[HSE06 ΔSCF on r2SCAN geometries] HfZrO4 (space group Pc), La on Zr's site next to Ta on Hf's site, polar orthorhombic phase, Hf and Zr in alternate (001) planes, charge 0, atom: Ta with 7 O at 1.93 to 2.30 Å, part of the defect (remark: such values missed their lab check, which had only other elements; the frozen core may make Ta's shifts 10 to 20% too large): Ta 4f binding energy minus that of tantalum substituting for hafnium in charge state +1 = -0.29 eV
[PBEsol ΔSCF on r2SCAN geometries] monoclinic zirconium(IV) oxide (space group P2_1/c), pair made of Ge on the Zr site and Ta on the Zr site, charge +1, atom: Ta with 7 O at 1.94 to 2.28 Å, part of the defect (remark: such values missed their lab check, which had only other elements; the frozen core may make Ta's shifts 10 to 20% too large): Ta 4f binding energy minus that of tantalum substituting for zirconium in charge state +1 = -0.21 eV